First-principles data

- fcc Au(111) surface, 7.1 Å thick film: LDA (VWN) (remark: doubtful: it includes the strain energy of another functional's geometry) specific surface energy 1.3 J m-2 [observed: Au (fcc, Fm-3m): mean surface energy 1.4 J/m² (solid surface tension)]
- Nb(111) surface (#229), 5.6 Å thick film: DFT (PBEsol) (remark: doubtful: it includes the strain energy of another functional's geometry) specific surface energy 2.6 J m-2 [observed: Nb (Im-3m): mean surface energy 2.1 J/m² (high temperature, printed temperature unit doubtful)]
- CoFe₂Mn(110) surface (#99), 7.9 Å thick film: RPBE (remark: doubtful: it includes the strain energy of another functional's geometry) specific surface energy 2.3 J m-2
- PdCuSn2 (Pnnm), (010) surface, 10.6 Å film: PET-OMat-S (machine-learned potential) specific surface energy 0.7 J m-2
- chalcopyrite As₂MgSn(110) surface, 8.6 Å thick film: DFT (PBEsol) specific surface energy 0.6 J m-2
- Pt2SiGe (Pmc21), (010) surface, 18.3 Å film: PET-OMat-S (machine-learned potential) specific surface energy 1.5 J m-2
- NbP(110) surface (#109), 4.7 Å thick film: DFT-LDA (remark: doubtful: it includes the strain energy of another functional's geometry) specific surface energy 2.4 J m-2
- BaGe₂Zr(100) surface (#31), 5.8 Å thick film: MACE-MPA-0 (machine-learned potential) specific surface energy 0.6 J m-2
- Cs2PdF6 (Fm-3m), (110) surface, 12.6 Å film: r2SCAN meta-GGA (remark: doubtful: it includes the strain energy of another functional's geometry) specific surface energy 0.2 J m-2
- BaSe₂(010) surface (#15), 7.2 Å thick film: r2SCAN+D3(BJ) specific surface energy 0.7 J m-2
- RhPtO4 (Cmmm), (010) surface, 12.8 Å film: SevenNet-0 (machine-learned potential) specific surface energy 0.8 J m-2
- B20 CoGe(001) surface (#198), 11.6 Å thick film: DFT (PBE) specific surface energy 1.3 J m-2
- CdMn₃Te₄(101̄0) surface (#164), 7.3 Å thick film: DFT (PBE) (remark: not the ground state) specific surface energy 0.3 J m-2
- Al₂CO(112̄0) surface (#187), 8.6 Å thick film: DFT (PBEsol) specific surface energy 1.3 J m-2
- rock-salt ZrC (Fm-3m), (001) surface, 7.1 Å film: PET-MAD-S 1.6 (machine-learned potential) specific surface energy 1.8 J m-2 [observed: ZrC (Fm-3m): mean surface energy 0.9 J/m²]
- PtTe (P63/mmc), (10-10) surface, 18.3 Å film: DFT (PBEsol) specific surface energy 0.5 J m-2
- Pd₄Se(001) surface (#114), 8.5 Å thick film: DFT-LDA (remark: doubtful: it includes the strain energy of another functional's geometry) specific surface energy 1.6 J m-2
- CHf₂N(100) surface (#12), 4.9 Å thick film: DFT (PBEsol) (remark: doubtful: it includes the strain energy of another functional's geometry) specific surface energy 3.8 J m-2
- orthorhombic PtSi(010) surface (#62), 5.4 Å thick film: DFT (PBEsol) specific surface energy 1.7 J m-2
- rock salt InSe(110) surface (#225), 10.5 Å thick film: DFT (PBE) specific surface energy 0.2 J m-2
- CGe₄Si₃Sn₂(010) surface (#44), 7.9 Å thick film: DFT (PBEsol) (remark: doubtful: it includes the strain energy of another functional's geometry) specific surface energy 0.9 J m-2
- Ga₂InP₃(010) surface (#44), 5.9 Å thick film: DFT (PBE) (remark: doubtful: it includes the strain energy of another functional's geometry) specific surface energy 0.8 J m-2
- CsCl-type CoFe(110) surface, 12.1 Å thick film: DFT (PBE) specific surface energy 2.3 J m-2
- NiSi2 (Fm-3m), (111) surface, 18.7 Å film: DFT (PBE) (remark: doubtful: it includes the strain energy of another functional's geometry) specific surface energy 1.0 J m-2